First-principles data

According to HSE06 on r²SCAN+rVV10 geometries, a (001) superlattice of perovskite BaTiO3 and BaZrO3 (3 and 1 cation planes in turn, stress-free) (remark: not checked against measurements) has a relative energy ΔE referenced to 0.75 perovskite BaTiO₃ and 0.25 perovskite BaZrO₃ of 21.6 meV per formula unit.